- Ca₂BN (C2/m): r2SCAN+rVV10 E_exf 79.2 meV/Å^2, layer exfoliation energy (ΔE_exf) 243 meV/atom, monolayer DOS at EF 0.54 per eV per atom, single-layer work function Φ 3.60 eV, vertical distance between the top and bottom atoms of a layer 3.47 Å
- (112̄0)-oriented CdAlAsSe surface (R3m), terminated by CdAlAsSe over CdAlAsSe: r2SCAN+rVV10 outward displacement of the outermost As atoms relative to the slab centre 0.13 Å, outward displacement of the outermost Al atoms relative to the slab centre -0.56 Å, outward displacement of the outermost Cd atoms relative to the slab centre -0.34 Å, outward displacement of the outermost Se atoms relative to the slab centre 0.34 Å
- Ag2PO3F (C2/c), O on F's site: r2SCAN with HSE06 band edges (remark: further charges may be stable) acceptor ionization energy (0/-) 1.32 eV, (0/-) defect level below the bottom of the conduction band 1.35 eV
- YBiSe₃ (P2₁/m), Zr dopant on an Y site, growth conditions most conducive to defect formation: r2SCAN+rVV10 with HSE06 band edges defect formation energy at the valence band maximum (q = +1) -0.83 eV, defect formation energy at the valence band maximum (q = 0) 0.94 eV